Calculated properties

## Ba3Hf2O7 (space group I4/mmm)
r2SCANh results
computed band gap: 5.02 eV

## tetragonal Co2Fe (space group P4/mmm)
r2SCAN, from the Fermi surface results
mean plasma frequency: 6.90 eV